compound	symmetry	case	measured	method	remark	result
A15 V3Pb	-	-	-	DFT (LDA)	doubtful: it includes the strain energy of another functional's geometry	formation energy 0.18 eV/atom
Ta3Pb	I-42m	-3% biaxial strain in the (110) plane	-	hybrid DFT (HSE06)	-	volume 19.4 Å³/atom
ScCrW4	Cm	at 1.5 GPa	-	HSE12	-	calculated band gap 0.00 eV
In3GaNAs3	R3m	at 4 GPa	-	DFT (r2SCAN)	-	density of states within about 0.2 eV of the Fermi level 0.111 states/eV per atom
C2HgN2Se2	Cmce	-	-	vdW-DF-cx	-	formation energy 0.66 eV/atom
CN6O	Pnma	+1.5% biaxial strain in the (001) plane	-	HSE06+D3(BJ)	-	calculated band gap 4.90 eV
ordered Hf2.5Zr0.5ZnO	Amm2	-	-	DFT (r2SCAN)	-	lattice constant a 8.769 Å; lattice constant b 3.364 Å; lattice constant c 11.05 Å; density 11.68 g/cm³; mean distance to the nearest neighbour 2.361 Å; shortest distance from Zr to its first shell of neighbours 2.289 Å
Sc4FeSeS2	P2/m	-	-	DFT (r2SCAN)	-	density of states within about 0.2 eV of the Fermi level 0.160 states/eV per atom; shear modulus (Hill average) 55.63 GPa; Young's modulus (Hill average) 137.5 GPa; Poisson's ratio (Hill average) 0.236; longitudinal speed of sound in a polycrystal 6.201 km/s; transverse speed of sound in a polycrystal 3.646 km/s
La2V2Si3	C2/m	-	-	PET-OMat-S (machine-learned potential)	-	shear modulus (Hill average) 20.95 GPa; Young's modulus (Hill average) 56.62 GPa; Poisson's ratio (Hill average) 0.351; longitudinal speed of sound in a polycrystal 4.351 km/s; transverse speed of sound in a polycrystal 2.082 km/s; elastic Debye temperature 245.9 K
fcc Co	-	spins up-up-down-down	Co (A1, Fm-3m): band gap 0 eV (metallic, no gap)	DFT (PBEsol)	-	calculated band gap 0.00 eV
Ga2AlPAs2	Imm2	-3% biaxial strain in the (010) plane, other dimensions held	-	HSE06@PBE	-	calculated band gap 1.67 eV
Hf2TiSiO8	P2/m	at 6 GPa	-	GLLB-SC	-	hole mass (harmonic mean over directions) 2.147 m_e
ZnTiO3	R32	-	-	hybrid DFT (HSE06)	-	energy relative to the R-3 order with 25% unlike pairs 48.47 meV/atom
Fe3Ni5	R-3m	-	-	MEAM (force field)	without LO-TO splitting	highest zone-center phonon frequency 286 cm-1
HfAu5Zn4	P4/mmm	+2% biaxial strain in the (001) plane	-	DFT (r2SCAN)	-	volume 16.5 Å³/atom
HfTa3SiC2	Cmcm	-	-	DFT (PBEsol)	-	density of states within about 0.4 eV of the Fermi level 0.368 states/eV per atom; shear modulus (Hill average) 115.3 GPa; Young's modulus (Hill average) 298.5 GPa; Poisson's ratio (Hill average) 0.294; longitudinal speed of sound in a polycrystal 5.425 km/s; transverse speed of sound in a polycrystal 2.930 km/s
ordered Ba0.5Sr0.25Ca0.25Te	P2/m	-	-	PET-OMat-S (machine-learned potential)	-	formation energy -1.73 eV/atom
Ga5SiTe4	I4/m	-	-	DFT (PBEsol)	-	formation energy -0.10 eV/atom
NbVSe4	Pm	-	-	r2SCAN+D3(BJ)	-	shear modulus (Hill average) 26.38 GPa; Young's modulus (Hill average) 65.69 GPa; largest spin moment on one atom 1.417 μB; Poisson's ratio (Hill average) 0.245
VPbO2	R-3m	-	-	DFT (LDA)	-	net magnetic moment 0.44 μB/atom
kesterite Cu2ZnGeS4	I-4	-1% uniaxial strain along [110]	-	DFT (r2SCAN)	-	volume 18.4 Å³/atom
CuBS2	P21	+1.5% uniaxial strain along [001], other dimensions held	-	DFT (LDA)	doubtful	mean electron effective mass 1.02 m_e
M'-LuTaO4	P2/c	+0.75% biaxial strain in the (010) plane	-	DFT (r2SCAN)	-	hole mass (harmonic mean over directions) 1.681 m_e; median energy of the optical transitions 9.231 eV; energy relative to the unstrained cell 1.300 meV/atom; mean in-plane stress, positive in tension 2.762 GPa
YGe2	I41/amd	-2% biaxial strain in the (001) plane	-	PET-OMat-S (machine-learned potential)	-	volume 21.4 Å³/atom